{"compound": "Li₃Ti₄C", "space_group": "R3̄m", "method": "DFT (PBEsol)", "total magnetic moment per atom [μB per atom]": 0.0}
{"compound": "Sc₂ZnSi₂", "space_group": "P4/mbm", "method": "DFT (PBE)", "total magnetic moment per atom [μB per atom]": 0.0}
{"compound": "Ra2CdWO6", "space_group": "P-3m1", "method": "r²SCANh", "total magnetic moment per atom [μB per atom]": 0.0}
{"compound": "Rb₂FeCl₆", "space_group": "I4/mmm", "method": "DFT (PBE)", "total magnetic moment per atom [μB per atom]": 0.2}
{"compound": "La₂Ir₃Si", "space_group": "R3̄m", "method": "DFT (PBE)", "total magnetic moment per atom [μB per atom]": 0.0}
{"compound": "MnCO₃", "space_group": "P6₃22", "method": "r²SCAN+U", "total magnetic moment per atom [μB per atom]": 0.0}
{"compound": "MoSBr", "space_group": "F4̄3m", "method": "r²SCAN+D4", "total magnetic moment per atom [μB per atom]": 0.0}
{"compound": "LiMnO2", "space_group": "Pnma", "method": "r²SCAN+U", "total magnetic moment per atom [μB per atom]": 0.0}